Computed values

Na2HfCr3O8 (space group R-3m) was studied in PBE+U, where its largest atomic spin magnetic moment equals 2.810 Bohr magnetons.
Zn2VAs2O9 (space group I4cm) was studied in PBE+U, where its largest atomic spin magnetic moment equals 1.090 Bohr magnetons.